Simulation summary

Calculations on the N_O defect in amorphous InGaZnO4 (oxygen position formerly bound to gallium (1.81 Å), zinc (2.00 Å) and indium (2.10 Å)) with HSE (remark: a learned potential made the glass; not checked against measurements, and a related check on crystals missed; a single hole may be bound too weakly; one site in one model) yield a correlation energy U including structural relaxation of -0.09 eV.